Simulation summary

According to optB88-vdW, a (110) film of LaCoPdP2 (about 8 Å thick ({100} on the underlying tetragonal axes), with Ru for the outermost Co) has an electronic DOS in a window of about ±0.2 eV centered on the Fermi energy of 0.687 states/eV per atom. According to MVS, a thin film exposing the (101) face of WGe<sub>2</sub> (~12 Å thick) has an electronic DOS in a window of about ±0.2 eV centered on the Fermi energy of 0.354 states/eV per atom. According to r2SCAN+SOC, YAuCuIn [F-43m] has an electronic DOS in a window of about ±0.2 eV centered on the Fermi energy of 0.356 states/eV per atom and a mean Fermi velocity ⟨v<sub>F</sub>⟩ of 7.215 10⁵ m/s. At the PBEsol+SOC level, a thin film exposing the (110) face of AlOs (≈11 Å thick, Os → Ir substitution at the outermost Os sites) shows an electronic DOS in a window of about ±0.2 eV centered on the Fermi energy of 0.618 states/eV per atom.